compound & space group & case & theory & remark & result \\
\hline
Au₃Pd & I4/mmm, #139 & - & LDA+SOC & doubtful & Fermi-surface average of vF 9.002 10⁵ m/s \\
Ga₂PtRu & P4/mmm, #123 & - & vdW-DF2 & doubtful & Fermi-surface average of vF 5.099 10⁵ m/s \\
AlZn₃ & Cmmm, #65 & - & LDA (VWN) & - & Fermi-surface average of vF 13.73 10⁵ m/s \\
Sn₂Ag & Fm-3m, #225 & -1.6% biaxial strain parallel to (111) & HSEsol & doubtful & Fermi-surface average of vF 11.74 10⁵ m/s; energy difference ΔE with respect to the unstrained lattice -1.907 meV per atom \\
CaLu2Ru & P4/mmm & on the lattice of CaY2Ru & optB88-vdW & doubtful & Fermi-surface average of vF 2.840 10⁵ m/s \\
NiAs-type ScTe & - & - & DFT-LDA & doubtful & Fermi-surface average of vF 3.153 10⁵ m/s \\
AlIn₂Lu & P4/mmm, #123 & - & r2SCAN meta-GGA & doubtful & Fermi-surface average of vF 6.960 10⁵ m/s \\
SrLaPd2 & P4/mmm & - & DFT (PBEsol) & doubtful & Fermi-surface average of vF 4.991 10⁵ m/s \\
NiMoTi₂ & P4/mmm, #123 & - & WC & doubtful & Fermi-surface average of vF 2.843 10⁵ m/s \\
YNa₂Ba & P4/mmm, #123 & - & r²SCAN+SOC & doubtful & Fermi-surface average of vF 2.293 10⁵ m/s \\
ZnCu₂Hf & P4/mmm, #123 & - & OFR2 & doubtful & Fermi-surface average of vF 4.175 10⁵ m/s \\
ZnAgSrBa & R3m, #160 & - & DFT (PBEsol) & doubtful & Fermi-surface average of vF 3.906 10⁵ m/s \\
ZnCuAu₂ & P4/mmm, #123 & - & LAK & doubtful & Fermi-surface average of vF 12.49 10⁵ m/s \\
Ag₃Cu & Pm-3m, #221 & in the PdAg₃ lattice & rMS-RPBEl & doubtful & Fermi-surface average of vF 9.827 10⁵ m/s \\
GaIr₂Mn & P4/mmm, #123 & - & BLYP & doubtful & Fermi-surface average of vF 2.629 10⁵ m/s \\
YO & P63/mmc & - & HSE06 hybrid DFT & doubtful & Fermi-surface average of vF 5.991 10⁵ m/s \\